DFT results

Formula & Symmetry & Case & Method & Remark & Binding energy (positive if they attract) [eV] \\
\hline
Mo (molybdenum) & #229 & Cu-F pair (Cu on Mo's site and F off-centre on a vacant Mo site), 108-site cell, d_pair = 3.29 Å, site-to-site distance 2.73 Å, 1 host neighbor in common, CN(F–Mo) = 5 & RPBE on rescaled r2SCAN geometries & the same calculation in r2SCAN missed its lab check on indium's pairs in Cu and Ag; may include binding to the vacancy beside F; the interaction reaches far, so further shells and periodic images may matter & 0.188 \\